When Pca2₁ Hf0.5Zr0.5O2 with 3.12% Mg on cation sites, compensated by vacancies on 1.56% of O sites ((001) epitaxial film, biaxial strain of +1%, alloy modelled by one Zr16Hf15MgO63 SQS, spatially uniform switching by oxygen transit through the metal planes, via Pbcm) is calculated with r2SCAN (remark: the same calculation in r2SCAN+rVV10 missed its lab check; real films switch at far lower fields), the intrinsic Ec from the steepest slope of the path (forward) is 16.4 MV/cm and the backward-switching intrinsic Ec, from the steepest gradient of the energy–polarization path is 16.4 MV/cm. We ran r2SCAN+rVV10 on nitrogen-doped polar orthorhombic ZrO2 (space group Pca2_1), N on 3.12% of anion sites, compensating V_O on 1.56% of O sites (biaxially strained (+2%) (001) film, Zr32O61N2 cell, single-domain reversal with the polar and non-polar spacer layers swapping roles) (remark: this method missed its lab check; the path passes a structure below both polar states; real films switch at far lower fields) and found that its intrinsic Ec from the steepest slope of the path (forward) is 21.0 MV/cm and its backward-switching intrinsic Ec, from the steepest gradient of the energy–polarization path is 20.8 MV/cm. When wurtzite GaN with Lu on 33.3% of the cation sites ((0001) film at -2% biaxial strain, one quasi-random Ga32Lu16N48 cell, uniform polarization reversal through the layered hexagonal structure) is calculated with LDA (remark: the same calculation in r2SCAN+rVV10 missed its lab check; real films switch at far lower fields), the intrinsic Ec from the steepest slope of the path (forward) is 36.7 MV/cm and the backward-switching intrinsic Ec, from the steepest gradient of the energy–polarization path is 38.8 MV/cm. When wurtzite-type AlN containing Si at 6.25% of cation sites and charge-balancing cation vacancies at 2.08% of cation sites ((0001) film with εxx = εyy = +1% in the film plane, one Al44Si3N48 SQS supercell, all dipoles reversed together via the layered hexagonal structure) is calculated with r2SCAN+rVV10 (remark: this method missed its lab check; real films switch at far lower fields), the intrinsic Ec from the steepest slope of the path (forward) is 33.2 MV/cm and the backward-switching intrinsic Ec, from the steepest gradient of the energy–polarization path is 33.2 MV/cm. We ran r2SCAN+rVV10 on polar orthorhombic (Pca21) ZrO2 with Zn on 3.12% of the cation sites and compensating vacancies on 1.56% of the O sites ((001) film at -2% biaxial strain, one quasi-random Zr31ZnO63 cell, uniform polarization reversal through the tetragonal structure) (remark: this method missed its lab check; real films switch at far lower fields) and found that its intrinsic Ec from the steepest slope of the path (forward) is 9.1 MV/cm and its backward-switching intrinsic Ec, from the steepest gradient of the energy–polarization path is 7.1 MV/cm. When wurtzite GaN with Li on 12.5% of the cation sites and Ti on 25% of the cation sites (stress-free, one quasi-random Ga30Ti12Li6N48 cell, uniform polarization reversal through the layered hexagonal structure) is calculated with r2SCAN+rVV10 (remark: this method missed its lab check; real films switch at far lower fields), the intrinsic Ec from the steepest slope of the path (forward) is 15.7 MV/cm and the backward-switching intrinsic Ec, from the steepest gradient of the energy–polarization path is 18.1 MV/cm. When Pca2₁ ZrO2 with 12.5% Sc on cation sites, compensated by vacancies on 3.12% of O sites (biaxially strained (+2%) (001) film, single Zr28Sc4O62 SQS, coherent polarization reversal through the tetragonal structure) is calculated with LDA (remark: the same calculation in r2SCAN+rVV10 missed its lab check; the polar phase is strongly distorted; probably an upper bound; the tetragonal structure is distorted; real films switch at far lower fields), the intrinsic Ec from the steepest slope of the path (forward) is 6.4 MV/cm and the backward-switching intrinsic Ec, from the steepest gradient of the energy–polarization path is 5.4 MV/cm. When polar orthorhombic (Pca21) Hf0.5Zr0.5O2 with Zn on 3.12% of the cation sites and compensating vacancies on 1.56% of the O sites ((111) film at +2% biaxial strain, one quasi-random Zr16Hf15ZnO63 cell, uniform polarization reversal with oxygen crossing the cation planes, through Pbcm) is calculated with r2SCAN (remark: the same calculation in r2SCAN+rVV10 missed its lab check; real films switch at far lower fields), the intrinsic Ec from the steepest slope of the path (forward) is 17.0 MV/cm and the backward-switching intrinsic Ec, from the steepest gradient of the energy–polarization path is 16.3 MV/cm. When polar orthorhombic (Pca21) ZrO2 with La on 6.25% of the cation sites and compensating vacancies on 1.56% of the O sites ((001) film at +1% biaxial strain, one quasi-random Zr30La2O63 cell, uniform polarization reversal through the tetragonal structure) is calculated with r2SCAN (remark: the same calculation in r2SCAN+rVV10 missed its lab check; the tetragonal structure is distorted; real films switch at far lower fields), the intrinsic Ec from the steepest slope of the path (forward) is 13.1 MV/cm and the backward-switching intrinsic Ec, from the steepest gradient of the energy–polarization path is 6.9 MV/cm. When polar orthorhombic (Pca21) HfO2 with Al on 6.25% of the cation sites and H on 3.12% of the anion sites (stress-free, one quasi-random Hf30Al2O62H2 cell, uniform polarization reversal through the tetragonal structure) is calculated with LDA (remark: the same calculation in r2SCAN+rVV10 missed its lab check; the tetragonal structure is distorted; real films switch at far lower fields), the intrinsic Ec from the steepest slope of the path (forward) is 15.3 MV/cm and the backward-switching intrinsic Ec, from the steepest gradient of the energy–polarization path is 11.8 MV/cm. When polar orthorhombic (Pca21) Hf0.75Zr0.25O2 with Ca on 6.25% of the cation sites and compensating vacancies on 3.12% of the O sites (stress-free, one quasi-random Hf23Zr7Ca2O62 cell, uniform polarization reversal with oxygen crossing the cation planes, through Pbcm) is calculated with r2SCAN+rVV10 (remark: this method missed its lab check; real films switch at far lower fields), the intrinsic Ec from the steepest slope of the path (forward) is 18.6 MV/cm and the backward-switching intrinsic Ec, from the steepest gradient of the energy–polarization path is 18.5 MV/cm. We ran r2SCAN on Pca2₁ Hf0.5Zr0.5O2 with 3.12% Ba on cation sites, compensated by vacancies on 1.56% of O sites ((111) epitaxial film, biaxial strain of 0%, alloy modelled by one Zr16Hf15BaO63 SQS, spatially uniform switching by oxygen transit through the metal planes, via Pbcm) (remark: the same calculation in r2SCAN+rVV10 missed its lab check; real films switch at far lower fields) and found that its intrinsic Ec from the steepest slope of the path (forward) is 17.8 MV/cm and its backward-switching intrinsic Ec, from the steepest gradient of the energy–polarization path is 16.7 MV/cm. We ran r2SCAN+rVV10 on the polar orthorhombic Pca21 phase of ZrO2 codoped with nitrogen on 3.12% and chlorine on 3.12% of the anion sites (zero stress, Zr32O60N2Cl2 supercell, homogeneous switching with the polar and spacer layers exchanging roles) (remark: this method missed its lab check; real films switch at far lower fields) and found that its intrinsic Ec from the steepest slope of the path (forward) is 10.3 MV/cm and its backward-switching intrinsic Ec, from the steepest gradient of the energy–polarization path is 1.3 MV/cm. When polar orthorhombic (Pca21) HfO2 with Ti on 12.5% of the cation sites ((001) film at 0% biaxial strain, one quasi-random Hf28Ti4O64 cell, uniform polarization reversal with oxygen crossing the cation planes, through Pbcm) is calculated with r2SCAN+rVV10 (remark: this method missed its lab check; real films switch at far lower fields), the intrinsic Ec from the steepest slope of the path (forward) is 15.5 MV/cm and the backward-switching intrinsic Ec, from the steepest gradient of the energy–polarization path is 15.5 MV/cm. When titanium-doped Hf0.75Zr0.25O2 in the polar Pca2_1 phase, Ti on 6.25% of cation sites (stress-free, single Hf23Zr7Ti2O64 special quasirandom structure, collective polarization reversal through the Pbcm intermediate with oxygen crossing the cation planes) is calculated with r2SCAN (remark: the same calculation in r2SCAN+rVV10 missed its lab check; real films switch at far lower fields), the intrinsic Ec from the steepest slope of the path (forward) is 16.4 MV/cm and the backward-switching intrinsic Ec, from the steepest gradient of the energy–polarization path is 16.5 MV/cm. We ran PBEsol on Pca2₁ Hf0.25Zr0.75O2 with 6.25% Sc on cation sites, compensated by vacancies on 1.56% of O sites (stress-free, single Zr23Hf7Sc2O63 special quasirandom structure, collective polarization reversal through the Pbcm intermediate with oxygen crossing the cation planes) (remark: the same calculation in r2SCAN+rVV10 missed its lab check; real films switch at far lower fields) and found that its intrinsic Ec from the steepest slope of the path (forward) is 16.1 MV/cm and its backward-switching intrinsic Ec, from the steepest gradient of the energy–polarization path is 15.9 MV/cm. When wurtzite GaN alloyed with Mg and Ge at 12.5% and 12.5% of the cation sites, respectively (unstressed, one Ga36Mg6Ge6N48 SQS, uniform polarity inversion across the flat-layer hexagonal state) is calculated with r2SCAN (remark: the same calculation in r2SCAN+rVV10 missed its lab check; real films switch at far lower fields), the intrinsic Ec from the steepest slope of the path (forward) is 40.2 MV/cm and the backward-switching intrinsic Ec, from the steepest gradient of the energy–polarization path is 40.3 MV/cm. We ran r2SCAN+rVV10 on polar orthorhombic (Pca2_1) Hf0.5Zr0.5O2, La on 6.25% of cation sites, Ce on 3.12% of cation sites, compensating O vacancies on 1.56% of O sites (fully relaxed, one Zr15Hf14La2CeO63 SQS, uniform switching through the tetragonal P4_2/nmc structure) (remark: this method missed its lab check; the tetragonal structure is distorted; real films switch at far lower fields) and found that its intrinsic Ec from the steepest slope of the path (forward) is 15.6 MV/cm and its backward-switching intrinsic Ec, from the steepest gradient of the energy–polarization path is 9.6 MV/cm. When Pca2₁ Hf0.5Zr0.5O2 with 6.25% Ca on cation sites, compensated by vacancies on 3.12% of O sites ((111)-oriented film at 0% epitaxial strain, biaxial, one Hf15Zr15Ca2O62 special quasirandom structure, uniform switching in which polar layers become spacers and vice versa) is calculated with r2SCAN+rVV10 (remark: this method missed its lab check; real films switch at far lower fields), the intrinsic Ec from the steepest slope of the path (forward) is 7.9 MV/cm and the backward-switching intrinsic Ec, from the steepest gradient of the energy–polarization path is 3.9 MV/cm. When polar orthorhombic HfO2 (space group Pca2_1) with 6.25% of the cations replaced by La and 6.25% by V (stress-free cell, one SQS of composition Hf28La2V2O64, uniform +P to -P reversal, polar ↔ spacer layers) is calculated with r2SCAN (remark: the same calculation in r2SCAN+rVV10 missed its lab check; another path to the same state is lower; real films switch at far lower fields), the intrinsic Ec from the steepest slope of the path (forward) is 5.7 MV/cm and the backward-switching intrinsic Ec, from the steepest gradient of the energy–polarization path is 11.6 MV/cm. When wurtzite Zn0.67Mg0.33O with Si on 2.08% of the cation sites and compensating vacancies on 2.08% of the cation sites (stress-free, one quasi-random Zn30Mg16SiO48 cell, uniform polarization reversal through the layered hexagonal structure) is calculated with LDA (remark: the same calculation in r2SCAN+rVV10 missed its lab check; real films switch at far lower fields), the intrinsic Ec from the steepest slope of the path (forward) is 11.7 MV/cm and the backward-switching intrinsic Ec, from the steepest gradient of the energy–polarization path is 10.4 MV/cm. We ran LDA on wurtzite Al0.67Sc0.33N with Y on 16.7% of the cation sites ((0001) film at -1% biaxial strain, one quasi-random Al24Sc16Y8N48 cell, uniform polarization reversal through the layered hexagonal structure) (remark: the same calculation in r2SCAN+rVV10 missed its lab check; real films switch at far lower fields) and found that its intrinsic Ec from the steepest slope of the path (forward) is 18.2 MV/cm and its backward-switching intrinsic Ec, from the steepest gradient of the energy–polarization path is 17.9 MV/cm. When Pca2₁ Hf0.5Zr0.5O2 with 3.12% Be on cation sites, compensated by vacancies on 1.56% of O sites ((111) epitaxial film, biaxial strain of +2%, alloy modelled by one Zr16Hf15BeO63 SQS, spatially uniform switching by oxygen transit through the metal planes, via Pbcm) is calculated with r2SCAN+rVV10 (remark: this method missed its lab check; real films switch at far lower fields), the intrinsic Ec from the steepest slope of the path (forward) is 15.3 MV/cm and the backward-switching intrinsic Ec, from the steepest gradient of the energy–polarization path is 14.5 MV/cm. We ran PBEsol on wurtzite GaN with Be on 4.17% of the cation sites and Zr on 4.17% of the cation sites (stress-free, one quasi-random Ga44Be2Zr2N48 cell, uniform polarization reversal through the layered hexagonal structure) (remark: the same calculation in r2SCAN+rVV10 missed its lab check; real films switch at far lower fields) and found that its intrinsic Ec from the steepest slope of the path (forward) is 33.1 MV/cm and its backward-switching intrinsic Ec, from the steepest gradient of the energy–polarization path is 32.6 MV/cm.